Calculated properties

compound & symmetry & case & method & remark & result \\
\hline
La2Pd3AgGe4 & C222, no. 21 & Ga dopant on a Ge site (site 1 of 3), site fraction 1/12 & MACE-MPA-0 (machine-learned potential) & - & energy of substitution -0.07 eV \\
Ta3V2Mo3(010) slab & Immm, no. 71 & 9.0 Å thin film & r²SCAN+SOC & - & WF 4.77 eV \\
ScTiO & P4/nmm, no. 129 & neutral O self-interstitial, periodic cell with 24 atoms & optB86b-vdW & - & density of states within about 0.4 eV of the Fermi energy 0.705 states/eV per atom \\
Pd5Te & C2/m, no. 12 & - & MS-B86bl & doubtful: it includes the strain energy of another functional's geometry & formation energy from the elements -0.24 eV atom⁻¹ \\